DFT results

Formula; Symmetry; Case; Theory; Surface formation energy [J m⁻²]
(11-20) Pd2NiSb6 surface; P-31m; slab thickness = 13.2 Å; DFT (PBEsol); 0.81